- underdense amorphous InGaZnO4 of density 5.24 g/cm³, O atom (bonded to 2 In and 1 Zn; 3.60 Å from the defect) at an O vacancy (charge 0; the missing O was bonded to 2 In and 2 Zn; nearest metals In at 1.7 Å, Zn at 1.9 Å, In at 2.1 Å, Zn at 2.1 Å and Ga at 3.4 Å): LAK on r2SCAN geometries (remark: such values missed their lab check; a learned potential made the glass) ¹⁷O quadrupole coupling C_Q (eQV_zz/h) 4.32 MHz
- amorphous InGaZnO_x (In/Ga/Zn molar ratio 3/1/2), O atom (bonded to 3 In and 1 Ga at 1.97 to 2.18 Å), sample 6, generated by quenching, no defect introduced: r²SCAN (remark: such values missed their lab check; a learned potential made the glass) ¹⁷O quadrupole coupling C_Q (eQV_zz/h) -1.40 MHz, asymmetry parameter η of the electric field gradient tensor 0.37
- amorphous In-Ga-Zn oxide (In:Ga:Zn = 1:2:1), O atom (bonded to 2 In and 1 Ga; 2.92 Å from the defect) at interstitial H (charge -1; as H on metal; nearest metals Ga at 1.6 Å, Ga at 2.4 Å, Ga at 2.7 Å, Ga at 2.8 Å and Zn at 3.4 Å): HSE06 on r2SCAN geometries (remark: such values missed their lab check; a learned potential made the glass; usually not the lowest form at this charge) ¹⁷O quadrupole coupling C_Q (eQV_zz/h) 6.33 MHz
- amorphous InGaZnO_x (In/Ga/Zn molar ratio 4/1/1), O atom (bonded to 3 In at 2.06 to 2.13 Å), sample 1, generated by quenching, no defect introduced: HSE06 on r2SCAN geometries (remark: such values missed their lab check; a learned potential made the glass) ¹⁷O quadrupole coupling C_Q (eQV_zz/h) 4.33 MHz